Task: estimate the r²SCAN result for Nb2W (I4/mmm).
Answer: reflectance (450 nm) 56 %, reflectance (550 nm) 57 %, reflectance (633 nm) 58 % and reflectance (650 nm) 59 %